{"formula": "additional He atom in a-TiN", "case": "in one cell, at the highest saddle of the easiest endless path, with nearby atoms N 1.96, N 2.01, N 2.13, Ti 2.14, Ti 2.16, Ti 2.17 Å away, without zero-point energy", "xc": "DFT-r2SCAN", "remark": "not checked against measurements; for H in metallic glasses such barriers are mostly above the measured ones; a learned potential made the glass", "activation energy of permeation (per atom, from He gas) [eV]": 2.79, "activation energy of diffusion [eV]": 2.17}
{"formula": "gas-phase ligand exchange Cu(dmap)2 + Al(CH3)3 → Cu(dmap)(CH3) + Al(dmap)(CH3)2", "case": "dmap: 1-dimethylamino-2-propoxide", "xc": "ωB97M-V//ωB97X-D3(BJ)", "remark": "not checked against measurements", "activation enthalpy at 298 K (from separated reactants, doublet path) [kJ/mol]": -61.8}
{"formula": "amorphous In-Ga oxide (In:Ga = 1:1)", "case": "H atom (neighbours Ga at 1.67 Å (which has 4 O), In at 2.03 Å (4 O); nearest O at 2.35 and 2.36 Å) at an O vacancy with one H 2.1 Å away (charge -1; as H on metal; the missing O was bonded to 1 In and 2 Ga; the metals nearest to the vacant site are Ga at 1.4 Å, In at 1.7 Å, Ga at 2.5 Å, Ga at 3.4 Å and Ga at 3.4 Å)", "xc": "HSE06 on r2SCAN geometries", "remark": "such values missed their lab check, which had only other elements; a learned potential made the glass; the structure isn't a minimum in HSE06; metals trap two of the electrons, and in HSE06 such forms are almost never as stable as charge +1", "quadrupole coupling C_Q of ²H [MHz]": 0.046, "field-gradient asymmetry η": 0.69}
{"formula": "a-In-Zn-O (cation ratio In:Zn = 2:1)", "case": "O atom (bonded to 3 In and 1 Zn at 2.10 to 2.28 Å), defect-free, quenched sample 5", "xc": "DFT-r2SCAN", "remark": "such values missed their lab check; a learned potential made the glass; the sign means little, as η is near 1", "quadrupole coupling C_Q of ¹⁷O [MHz]": 2.03, "field-gradient asymmetry η": 0.99}
{"formula": "bare r-TiO2(110) (rutile phase)", "case": "N atom (in C6H18HfN3; bonded to 2 C and Hf, and to Ti of the surface; one of 2 alike) of reacted Hf(NMe2)4 (split into C6H18HfN3 (on O and Ti) and C2H6N (on Ti)), coverage 0.87 per nm²", "xc": "HSE06 ΔSCF on r2SCAN+rVV10 geometries", "remark": "its lab check passed, but had no case like this; other products may be lower", "core-level N 1s binding energy (from the vacuum level of the adsorbate-free surface, calibrated to one measured line) [eV]": 404.04}
{"formula": "reaction 5 MoH2Cp2(g) + 9 SiH2Cl2(g) → Mo5Si3(s) + 10 CpH(g) + 6 SiHCl3(g) + 6 H2(g)", "xc": "ωB97M(2) with measured sublimation enthalpies and rev-vdW-DF2's formation energy of the solid", "remark": "the same calculation in ωB97M-V missed its lab check", "reaction enthalpy at 298 K [eV]": -2.47}
{"formula": "corundum (aluminum(III) oxide)", "case": "complex formed by substitutional hafnium on the aluminum site and substitutional gallium on the aluminum site, charge -1, atom: Hf with 6 O at 2.03 to 2.17 Å and 1 Ga at 2.52 Å, part of the defect", "xc": "r2SCAN ΔSCF", "remark": "such values missed their lab check, which had only other elements; the frozen core may make Hf's shifts 10 to 20% too large", "core-level Hf 4f binding-energy shift (relative to Hf on Al's site at charge +1) [eV]": -2.95, "initial-state part of the Hf 4f shift (relative to Hf on Al's site at charge +1) [eV]": -2.47, "final-state (screening) part of the Hf 4f shift (relative to Hf on Al's site at charge +1) [eV]": -0.48}
{"formula": "3C-carborundum", "case": "substitutional molybdenum on the silicon site, 3C polytype, charge +1, spin 1/2, about D2d symmetry, nucleus: Mo with 4 C at 1.98 Å, part of the defect and with the most spin", "xc": "DD-PBE0 on HSE06 geometries", "remark": "not checked against measurements", "quadrupole coupling eQVzz/h of ⁹⁵Mo [MHz]": -5.33}
{"formula": "protolytic elimination of HI from Ta(CH3O)I4 + CH3OH to form Ta(CH3O)2I3 in the gas phase", "xc": "ωB97X-D3(BJ)", "activation entropy at 298 K and 1 bar (from separated reactants, singlet path) [J/(mol K)]": -172.0, "zero-point contribution to the activation enthalpy (from separated reactants, singlet path) [kJ/mol]": -11.3}
{"formula": "boron monoarsenide (BAs)", "sg": "F-43m", "case": "in shear on (111) along [1-10], other stresses relaxed", "xc": "RPBE", "true shear stress (at 21% shear strain) [GPa]": 18.0, "true shear stress (at 24.5% shear strain) [GPa]": 19.3, "true shear stress (at 28% shear strain) [GPa]": 20.0, "true shear stress (at 29.8% shear strain) [GPa]": 20.0, "true shear stress (at 31.5% shear strain) [GPa]": 20.0, "true shear stress (at 35% shear strain) [GPa]": 19.4}
{"formula": "gold (Au)", "sg": "Fm-3m", "case": "in shear on (111) along [1-10], other stresses relaxed", "xc": "DFT-r2SCAN", "remark": "so low a stress is rough, and there may be a later peak", "true shear stress (at 1.4% shear strain) [GPa]": 0.17, "true shear stress (at 3.5% shear strain) [GPa]": 0.42, "true shear stress (at 5.2% shear strain) [GPa]": 0.56, "true shear stress (at 6.1% shear strain) [GPa]": 0.60, "true shear stress (at 7% shear strain) [GPa]": 0.63, "true shear stress (at 8.3% shear strain) [GPa]": 0.64}
{"formula": "NiSi2", "sg": "Fm-3m", "case": "interstitial Pt", "xc": "RPBE on r2SCAN geometries", "remark": "not checked against measurements; it pushes an atom of Ni off its site", "solution energy (against bulk Pt) [eV]": 0.74}
{"formula": "dicobalt silicide (Co2Si)", "sg": "Pnma", "case": "randomly located silicon vacancy defects (V_Si), 6.2 per 100 lattice sites, or 19% of the Si sites, begun with parallel moments", "xc": "r2SCAN on PBEsol geometries", "remark": "any ferromagnetism of this host is weak, and may not be real; not fully relaxed; this functional tends to overestimate metals' moments", "mean size of an atom's magnetic moment [μB]": 0.79, "largest size of an atom's magnetic moment [μB]": 1.93}
{"formula": "(101) surface of α-cristobalite SiO2 with 4.9 Q³ silanols per nm²", "case": "reaction Ge-O-H* + GaMe3 → Ge-O-GaMe2* + CH4 (next cycle's ligand exchange; following O-H* + GeCl4 → O-GeCl3* + HCl and then O-GeCl3* + H2O → O-GeCl2(OH)* + HCl and then O-GeCl2(OH)* + H2O → O-GeCl(OH)2* + HCl and then O-GeCl(OH)2* + H2O → O-Ge(OH)3* + HCl; the grafted Ge is bonded to one O of the surface), 1.63 nm² cell", "xc": "transition-state theory on HSE06-D3(BJ)//r2SCAN+rVV10", "remark": "r2SCAN+rVV10 missed its lab check on barriers", "log10 of the rate of crossing the barrier in s⁻¹ (from the gas at 1 Torr, per free site, 100 °C)": 0.9, "log10 of the rate of crossing the barrier in s⁻¹ (from the gas at 1 Torr, per free site, 200 °C)": 0.7, "log10 of the rate of crossing the barrier in s⁻¹ (from the gas at 1 Torr, per free site, 300 °C)": 0.6, "log10 of the rate of crossing the barrier in s⁻¹ (from the gas at 1 Torr, per free site, 400 °C)": 0.5, "log10 of the rate constant of crossing the barrier in s⁻¹ (from the adsorbed state, 100 °C)": 3.4, "log10 of the rate constant of crossing the barrier in s⁻¹ (from the adsorbed state, 200 °C)": 5.4}
{"formula": "aluminium (Al)", "sg": "Fm-3m", "case": "randomly distributed substitutional F on Al sites, 12.0 per 100 lattice sites", "xc": "DFT-PBEsol", "remark": "the lattice partly rebuilt itself on relaxing", "shortest distance from F to the nearest F [Å]": 2.29, "shortest distance from F to the nearest Al [Å]": 1.78, "shortest distance from Al to the nearest Al [Å]": 2.61}
{"formula": "indium mononitride (InN)", "case": "substitutional silicon on the indium site, charge +1, no free-carrier scattering, averaged over directions", "xc": "r2SCAN + T-matrix and Boltzmann transport", "remark": "this method missed its lab check on dopants that give free carriers; the defect's scattering is probably a little low", "threshold defect concentration (lowering the lattice thermal conductivity at 300 K by 10%) [cm⁻³]": 5.8e+18, "threshold defect concentration (lowering the lattice thermal conductivity at 300 K by 50%) [cm⁻³]": 1.1e+20}